Calculated properties

Ca3Cu4Si2 (C2/m), neutral Si interstitial, 27-atom cell
functional: optB88-vdW
density of states within about 0.4 eV of the Fermi level: 0.402 states/eV per atom

RuPtAgAl intermetallic (F$\bar{4}$3m, cubic), neutral platinum vacancy, cell size N$_{atoms}$ = 32
functional: GGA-PBEsol
density of states within about 0.4 eV of the Fermi level: 0.876 states/eV per atom